Calculated properties

breaking of the Zr-O bond in a cluster model of ZrO2, Zr(OH)3-OZr(OH)3, on reaction with H3PO4 in the aqueous phase, 1 further explicit water, etchant at 1 mol/L, an alternative to the lowest path found, a path on which the metal first binds the new group / ωB97M-V/SMD//B3LYP-D4 (remark: this method missed its lab check; the metal has fewer neighbors than in many solids, so may react far more easily than its film; the metal may hold too few waters; ωB97M-V's barriers on metals are below measured ones; forms with a further bridge, which can be much lower, were left out) / maximum Gibbs energy rise from the reactants or any minimum to a later transition state at 25 °C 58.6 kJ mol⁻¹
bare monoclinic HfO2(-111), Si atom (bonded to 4 F, and to O of the surface) of intact adsorbed SiF4, coverage 0.76 per nm² / HSE06 ΔSCF on r2SCAN+rVV10 geometries (remark: not checked against measurements; at best metastable, as a reacted form is lower) / silicon 2p3/2 core-electron binding energy shift (ΔCEBE) from Si bonded to 4 F in gaseous SiF4 -2.97 eV
hexagonal B2Zr (P6/mmm, No. 191), migration of the sodium interstitial / r2SCAN (remark: not checked against measurements) / barrier to migration parallel to the (001) plane 0.79 eV / migration energy for three-dimensional diffusion 1.96 eV
In-Ga-O in the amorphous phase (In:Ga at. ratio 2:1), In atom (bonded to 6 O at 2.16 to 2.39 Å), undefected host, quenched structure no. 8 / r2SCAN with semicore states (remark: such values missed their lab check, which had only other elements; a learned potential made the glass) / ¹¹⁵In C_Q 211 MHz
zircon-type HfO4Si, migration of the potassium interstitial, path: the lowest for long-range travel along one line, charge +1 / r2SCAN (remark: not checked against measurements) / lowest principal value of the migration dipole tensor, P_saddle − ⟨P_ground⟩ with the ground state averaged over its orientations (positive when it dilates the lattice) -2.3 eV / intermediate principal component of the activation elastic dipole, saddle point minus orientation-averaged ground state (positive if it expands the crystal) 1.0 eV / largest eigenvalue of ΔPij = Pij(saddle) − ⟨Pij(ground state)⟩ averaged over orientations (positive for lattice expansion) 4.0 eV
SnSSe (S-Sn-Se from the bottom) on PtSe2 bilayer with the PtSe2 layer on AbC and the SnSSe layer on BcA sites, stacking sequence read from the bottom up, capital letters denote anions, lattice-matched by strain / optB86b-vdW (remark: not checked against measurements) / VB edge position relative to E_vac on the upper side -5.528 eV / conduction band edge with respect to the vacuum level above the slab -5.235 eV
sinoite (N2OSi2), aluminum–oxygen complex (Al_{Si}–O_{N}), charge +1, spin 1/2, about C1 symmetry, nucleus: N with 2 Si at 1.76 to 1.78 Å and 1 Al at 1.90 Å, with the most spin / HSE06 / p contribution to the site's PAW-sphere spin magnetisation 0.489 electrons
a 6-atom Sb cluster on 4H-SiC(0001), with one H on each top Si atom, unreacted with the surface / HSE06+D3(BJ)//r2SCAN+rVV10 (remark: the same calculation in r2SCAN+rVV10 missed its lab check; the flat form isn't level) / relative energy of the upright or heaped isomer with respect to the flat-lying isomer -1.98 eV
gaseous AlPhCl, name: chloro(phenyl)aluminium / binary-encounter-Bethe (BEB) theory on G0W0 levels//ωB97X-D3(BJ) (remark: not checked against measurements) / electron-impact ionization rate constant (Maxwellian EEDF, Te = 2 eV) 8.6e-16 m³/s / electron-impact ionization rate constant (Maxwellian EEDF, Te = 3 eV) 6e-15 m³/s / electron-impact ionization rate constant (Maxwellian EEDF, Te = 5 eV) 3.4e-14 m³/s / electron-impact ionization rate constant (Maxwellian EEDF, Te = 10 eV) 1.6e-13 m³/s
cubic AlRu (Pm-3m, No. 221), substitutional vanadium impurity at the aluminum site / optB86b-vdW on r2SCAN geometries (remark: not checked against measurements) / V impurity formation energy, referenced to bulk V and bulk Al 0.00 eV
In-Ga-O in the amorphous phase (In:Ga at. ratio 1:2), O atom (bonded to 1 In and 2 Ga; 3.03 Å from the defect) at interstitial H (charge -1; as H on metal; nearest metals Ga at 1.8 Å, In at 2.0 Å, In at 2.7 Å, Ga at 3.2 Å and In at 3.4 Å) / r2SCAN (remark: not checked against measurements; a learned potential made the glass; usually not the lowest form at this charge; without the cell's charged background, about 0.2 eV higher per unit of positive charge; with the core hole its sign may differ) / initial-state chemical shift of the O 1s binding energy from its mean in the defect-free film 0.06 eV / defect-induced initial-state shift in the O 1s binding energy of the same atom -0.17 eV
In-Zn-O in the amorphous phase (In:Zn at. ratio 1:1), Zn atom (bonded to 4 O; 3.22 Å from the defect) at interstitial H (charge -1; as a hydroxyl; nearest metals Zn at 2.3 Å, In at 2.5 Å, Zn at 2.5 Å, Zn at 2.7 Å and In at 3.0 Å) / r2SCAN (remark: not checked against measurements; a learned potential made the glass; it may ionize in a larger cell; metals trap two of the electrons, and in HSE06 such forms are almost never as stable as charge +1; includes a lasting rearrangement of the glass; without the cell's charged background, about 0.2 eV higher per unit of positive charge; with the core hole its sign may differ) / initial-state chemical shift of the Zn 1s binding energy from its mean in the defect-free film -0.19 eV / defect-induced initial-state shift in the Zn 1s binding energy of the same atom 0.03 eV